formula; case; method; remark; result
OH-terminated a-MoO3 (4.1 OH/nm²) as a model for molybdenum native oxide; methoxo(methyl)bis(methylcyclopentadienyl)hafnium adsorbed, in-plane cell area 1.46 nm²; r²SCAN+rVV10; "a lower, reacted state exists; an electron probably moves on adsorption; one patch of a glass that a learned potential made"; "dipole moment change per cell upon adsorption (positive end outward = positive) 0.84 e Å; vibrational zero-point term in the adsorption energy 0.02 eV; entropy change on adsorption (harmonic approximation, 250 °C, 1 bar) -216 J/(mol K)"
2×1-reconstructed Si(100) with both atoms of each dimer terminated by one Cl apiece; SiH4 adsorbed, in-plane cell area 1.18 nm²; r²SCAN+rVV10; -; "dipole moment change per cell upon adsorption (positive end outward = positive) 0.00 e Å; vibrational zero-point term in the adsorption energy 0.02 eV; entropy change on adsorption (harmonic approximation, 250 °C, 1 bar) -89 J/(mol K)"
clean W(110) surface; "H2O adsorbed on a full inhibitor layer of 2,2,6,6-tetramethyl-3,5-heptanedione (enol) (bound by Hthd → C11H19O2* + ½ H2; 1.3 per nm²), in-plane cell area 1.48 nm²"; r²SCAN+rVV10; -; "dipole moment change per cell upon adsorption (positive end outward = positive) 0.11 e Å; change in work function upon adsorption -0.14 eV; vibrational zero-point term in the adsorption energy 0.07 eV; entropy change on adsorption (harmonic approximation, 250 °C, 1 bar) -137 J/(mol K)"
amorphous TiO2 surface with an OH density of 4.1 nm⁻²; dicarbonyl(methylcyclopentadienyl)(nitrosyl)molybdenum adsorbed, in-plane cell area 1.46 nm²; r²SCAN+rVV10; one patch of a glass that a learned potential made; "dipole moment change per cell upon adsorption (positive end outward = positive) 0.38 e Å; vibrational zero-point term in the adsorption energy 0.03 eV; entropy change on adsorption (harmonic approximation, 250 °C, 1 bar) -197 J/(mol K)"
hydroxylated monoclinic ZrO2(-111), with 4.5 bridging OH per nm²; bis(tert-butylimido)bis(dimethylamido)molybdenum adsorbed, 1.33 nm² cell; r²SCAN+rVV10; includes a rearrangement of the surface; "dipole moment change per cell upon adsorption (positive end outward = positive) 0.52 e Å; vibrational zero-point term in the adsorption energy 0.18 eV; entropy change on adsorption (harmonic approximation, 250 °C, 1 bar) -319 J/(mol K)"
clean Co(0001) surface; bis(ethylcyclopentadienyl)ruthenium adsorbed, in-plane cell area 0.84 nm²; r²SCAN+rVV10; "a lower, reacted state exists; crowded by its periodic images"; "dipole moment change per cell upon adsorption (positive end outward = positive) 0.79 e Å; change in work function upon adsorption -1.69 eV; vibrational zero-point term in the adsorption energy -0.08 eV; entropy change on adsorption (harmonic approximation, 250 °C, 1 bar) -184 J/(mol K)"
clean Ru(0001) surface; tricarbonyl(1,3-cyclohexadiene)ruthenium adsorbed, in-plane cell area 1.01 nm²; r²SCAN+rVV10; -; "dipole moment change per cell upon adsorption (positive end outward = positive) 0.52 e Å; change in work function upon adsorption -0.96 eV; vibrational zero-point term in the adsorption energy -0.05 eV; entropy change on adsorption (harmonic approximation, 250 °C, 1 bar) -247 J/(mol K)"
methylated amorphous SiO2 as a model for SiOCH, with 2.8 Si–CH3 nm⁻² and 1.4 OH nm⁻²; Hf(NO3)4 adsorbed, in-plane cell area 1.45 nm²; r²SCAN+rVV10; "one patch of a glass that a learned potential made; the slab may have a lower form"; "dipole moment change per cell upon adsorption (positive end outward = positive) -0.47 e Å; vibrational zero-point term in the adsorption energy 0.07 eV; entropy change on adsorption (harmonic approximation, 250 °C, 1 bar) -221 J/(mol K)"